First-principles data

Calculations on orthorhombic Ga$_{2}$SiO$_{5}$ (space group Pnma) (without spin polarization) with r2SCAN yield a crystallographic density D$_{x}$ of 4.57 g/cm^3 and a cohesive energy of 5.49 eV atom⁻¹. Calculations on monoclinic MoBr$_{2}$F (space group C2/c) with r2SCAN+U+rVV10 yield a crystallographic density D$_{x}$ of 4.76 g/cm^3 and a decomposition energy (negative if stable) of 132 meV atom⁻¹. Calculations on triclinic Fe$_{13}$Si$_{2}$ (space group P$\bar{1}$) with r2SCAN yield a crystallographic density D$_{x}$ of 7.51 g/cm^3, a decomposition energy (negative if stable) of 11 meV atom⁻¹, a cohesive energy of 4.79 eV atom⁻¹ and a DOS at the Fermi level of 0.52 per eV per atom. Calculations on trigonal NiAlGe$_{2}$ (space group P$\bar{3}$m1) with r2SCAN yield a crystallographic density D$_{x}$ of 5.56 g/cm^3, a decomposition energy (negative if stable) of 26 meV atom⁻¹, a cohesive energy of 4.31 eV atom⁻¹ and a DOS at the Fermi level of 0.20 per eV per atom. With r2SCAN, we obtain for triclinic SrRu$_{2}$SiBi$_{2}$ (space group P$\bar{1}$) a crystallographic density D$_{x}$ of 8.10 g/cm^3, a decomposition energy (negative if stable) of 95 meV atom⁻¹, a cohesive energy of 4.42 eV atom⁻¹ and a DOS at the Fermi level of 0.46 per eV per atom. With r2SCAN+U, we obtain for Y2Cr2O7 (space group I41/a) a crystallographic density D$_{x}$ of 5.32 g/cm^3 and a decomposition energy (negative if stable) of 38 meV atom⁻¹. With r2SCAN, we obtain for ThMn2Al2 (space group I4/mmm) a crystallographic density D$_{x}$ of 6.61 g/cm^3, a decomposition energy (negative if stable) of 44 meV atom⁻¹, a cohesive energy of 4.21 eV atom⁻¹ and a DOS at the Fermi level of 0.45 per eV per atom. Calculations on monoclinic In$_{2}$Ta$_{2}$O$_{5}$ (space group P2$_{1}$/c) with r2SCAN yield a crystallographic density D$_{x}$ of 7.87 g/cm^3, a decomposition energy (negative if stable) of 58 meV atom⁻¹, a cohesive energy of 6.23 eV atom⁻¹ and a DOS at the Fermi level of 0.16 per eV per atom. With PBEsol, we obtain for orthorhombic Ti$_{6}$NbGa (space group Amm2) a crystallographic density D$_{x}$ of 5.70 g/cm^3, a decomposition energy (negative if stable) of 78 meV atom⁻¹ and a DOS at the Fermi level of 1.11 per eV per atom. Calculations on orthorhombic CsCuFe$_{2}$Se$_{4}$ (space group Ccc2) with r2SCAN yield a crystallographic density D$_{x}$ of 4.28 g/cm^3, a decomposition energy (negative if stable) of 2 meV atom⁻¹ and a cohesive energy of 3.69 eV atom⁻¹. Calculations on orthorhombic MoMn$_{2}$C (space group C222$_{1}$) with r2SCAN yield a crystallographic density D$_{x}$ of 7.52 g/cm^3, a decomposition energy (negative if stable) of 70 meV atom⁻¹, a cohesive energy of 4.95 eV atom⁻¹ and a DOS at the Fermi level of 0.45 per eV per atom. With r2SCAN, we obtain for monoclinic Sc$_{2}$WO$_{5}$ (space group C2/m) a crystallographic density D$_{x}$ of 6.34 g/cm^3, a decomposition energy (negative if stable) of 86 meV atom⁻¹ and a cohesive energy of 6.91 eV atom⁻¹.